Simulation summary

Within DD-PBE0, a molecule of O2 occupying an interstice of the amorphous InGaZnO4 network (site next to a void, relaxing at q = 0 to triplet O2 with no O–metal bonds, Fermi level at the CBM, referenced to gas-phase O2) (remark: a learned potential made the glass; not checked against measurements, and a related check on crystals missed; without dispersion; one site in one model; includes a lasting rearrangement of the glass) is found to have a formation energy of the defect in the -1 charge state of -0.56 eV and a formation energy of the defect in the -2 charge state of -1.35 eV.
Within r2SCAN+rVV10//rev-vdW-DF2, adsorbed CH2NC on Mo(110) (remark: the same calculation in rev-vdW-DF2 missed its lab check) is found to have a formation energy relative to CH4(g), NH3(g) and H2(g) of 2.11 eV.
Within optB88-vdW//rev-vdW-DF2, adsorbed CHC(C)C on Ru(10-15) (remark: the same calculation in rev-vdW-DF2 missed its lab check) is found to have a formation energy (reference species: CH4(g), H2(g)) of 5.34 eV.